DFT results

cobalt zirconium nickel silicide (CoZr₃Ni₂Si₃) (P3m1), -3% biaxial strain parallel to (0001) by PBE -> lattice constant a 3.845 Å, length of lattice vector c 11.57 Å, theoretical density 5.991 g/cm3, average distance from each atom to its closest neighbor 2.434 Å, minimum first-shell coordination distance d_min of Si 2.349 Å, relative change in the (0001) interplanar spacing 4.191 %
lithium osmium oxide (LiOsO₃) (R-3c), under biaxial strain of +3% in the (0001) plane, other dimensions fixed by PBEsol -> computed energy band gap 0.00 eV
hexagonal La₂O₂S (P-3m1), +1.5% biaxial strain parallel to (0001) by GW (G0W0@PBE) -> computed energy band gap 5.02 eV
GaAlNP (P3m1), uniaxial strain ε = +2% along [0001] by PBEsol -> energy relative to the unstrained structure 4.197 meV per atom, uniaxial stress (+ tensile, − compressive) 4.523 GPa
Ta-W-Re compound TaW₂Re (F-43m) by PBE+SOC -> computed energy band gap 0.00 eV
Al (Fm-3m), +2% biaxial strain parallel to (001) by PBE -> computed energy band gap 0.00 eV [measured: unstrained Al (Fm-3m): band gap = 0 eV (a metal, no gap)]
Zn₂SSe (P3m1), uniaxial strain ε = +1% along [11-20] by PBE -> volume 22.0 Å3/atom
Ta-W-Nb compound TaW₂Nb (F-43m) by PBE -> mean density of states in a window of roughly ±0.2 eV centred on EF 0.655 states/eV per atom, mean Fermi velocity ⟨vF⟩ 7.154 10⁵ m/s
A15 Nb₃Sn, 6 GPa by WC -> mean density of states in a window of roughly ±0.2 eV centred on EF 1.407 states/eV per atom
As₄MnOs₂O₁₄ (P-1) by r2SCAN -> largest local spin magnetic moment μ_spin 4.580 Bohr magnetons
Ge₃Si₃N₈ (C2) by PET-OMat-S (machine-learned potential) -> formation energy from the elements -0.56 eV/atom
yttrium indium nitride (YInN₂) (P2₁/m), -1.5% biaxial strain parallel to (010) by PBEsol -> volume 13.2 Å3/atom
GaBi (R-3m) by r²SCAN+SOC -> mean density of states in a window of roughly ±0.2 eV centred on EF 0.536 states/eV per atom, ΔE relative to the CsCl-type structure 52.73 meV per atom
TaNbP2 (Imm2) by r2SCAN -> B0 204 GPa
MoReS2Se2, sheet, -0.8% biaxial strain in its plane by PBE -> work function Φ 4.33 eV
Si₂N₂O (Cmc2₁), uniaxial strain ε = +1% along [010] by PBE -> lowest Γ-point phonon frequency excluding acoustic modes (imaginary reported as negative) 171.3 cm^-1, ε∞ (isotropic average) 3.360, orientationally averaged refractive index in the long-wavelength limit 1.833 [measured: unstrained Si2N2O (sinoite, Cmc21): refractive index = 1.74 (at 589 nm, least principal value)]
hafnium tantalum carbide (HfTaC₂) (P4/mmm) by LDA+SOC -> mean density of states in a window of roughly ±0.2 eV centred on EF 0.286 states/eV per atom, mean Fermi velocity ⟨vF⟩ 7.497 10⁵ m/s
copper titanium sulfide (Cu₄TiS₄) (I-42m), -4.5% biaxial strain parallel to (001) by PBE -> computed energy band gap 1.38 eV
Mn-Ni compound MnNi₃ (P4/mmm), uniaxial strain ε = +1.6% along [001] by r2SCAN (remark: doubtful) -> mean density of states in a window of roughly ±0.4 eV centred on EF 1.161 states/eV per atom
Li3Pt (Fm-3m) by PET-MAD-S 1.6 (machine-learned potential) -> volume 13.7 Å3/atom
tin magnesium selenide (SnMgSe₂) (R-3m) by PET-OMat-S (machine-learned potential) -> lowest Γ-point phonon frequency excluding acoustic modes (imaginary reported as negative) 56.67 cm^-1
Ga4Al2P3Sb3 (P-4m2), +1.2% uniaxial strain along [110] by PBE -> energy relative to the unstrained structure 0.732 meV per atom, uniaxial stress (+ tensile, − compressive) 0.841 GPa
Pb2ZrTiO6 (Fm-3m) by PBEsol -> lattice constant a 8.052 Å, theoretical density 8.263 g/cm3, average distance from each atom to its closest neighbor 2.143 Å
iron cobalt nickel boride (FeCo₂NiB₄) (Pm) by PET-OMat-S (machine-learned potential) -> formation energy from the elements -0.34 eV/atom
lithium nickel germanide (Li₈Ni₂Ge₃) (R-3c) by PBE -> total magnetic moment per atom 0.00 μ_B/atom
lead scandium niobium oxide (Pb₂ScNbO₆) (Pmm2) by PBEsol -> volume 13.6 Å3/atom
manganese bismuth chloride (Mn₂BiCl) (P3m1), 1.5 GPa by revPBE -> total magnetic moment per atom 0.00 μ_B/atom
Pb3ZrTi2O9 (P4mm) by PBE -> lowest Γ-point phonon frequency excluding acoustic modes (imaginary reported as negative) 28.33 cm^-1
cesium bismuth selenide (Cs₃Bi₇Se₁₂) (Cm), uniaxial strain ∥ [100]: +2%, transverse dimensions constant by PET-OMat-S+D3(BJ) (machine-learned potential) -> energy relative to the unstrained structure 1.792 meV per atom, uniaxial stress (+ tensile, − compressive) 0.847 GPa
GaAlNSb (P3m1) by PBE -> formation energy from the elements -0.32 eV/atom
In₂GaAsSb₂ (P3m1) by PBEsol -> B0 49 GPa
indium chloride (InCl) (Cmcm) by LDA -> B0 28 GPa